First-principles data

* nitrogen vacancy near the interface of silicon (001) with Si3N4, 0.1 Å into the Si from interface 1, total charge +2, reaction: H in the N vacancy → the vacancy + H on a nearby anion: HISS + transition-state theory with a kT/h prefactor (remark: one path at one site in one model; not checked against measurements) common logarithm of the forward rate coefficient in s⁻¹, with zero-point correction, at 125 °C -19.6, common logarithm of the forward rate coefficient in s⁻¹, with zero-point correction, at 400 °C -6.1